Simulation summary

otherwise H-saturated Si(001)(2×1) containing SB steps without rebonding, reaction Si3H8(g) → SiH(SiH3)2* + H* (dissociative adsorption) at two neighbouring atoms of a step's edge (bare Si and bare Si), surface supercell of 4.73 nm² by rev-vdW-DF2//r2SCAN+rVV10 (remark: r2SCAN+rVV10 missed its lab check on barriers; a spin crossing wasn't calculated; its electronic state is in doubt) -> activation energy with respect to the adsorbed reactant 0.45 eV, TS energy vs. separated reactants -0.04 eV, Ea,rev (from an intermediate) 2.45 eV, overall reaction barrier, maximum energy rise from any state to a subsequent state 0.45 eV